Simulation summary

Al2O3(0001) (α phase, fluorinated, bridging F: 15.3 nm⁻²), surface Al atom (bonded to 3 F and 3 O; 0.8 Å below the surface's top heavy atom; one of 14 alike) | r²SCAN ΔSCF on r²SCAN+rVV10 geometries (remark: its lab check passed, but had no case like this) | Al 2p3/2 BE shift from the substrate signal: 0.40 eV | initial-state Al 2p3/2 chemical shift referenced to the substrate signal: -0.04 eV | ΔBE_final(Al 2p3/2) vs. substrate peak: 0.44 eV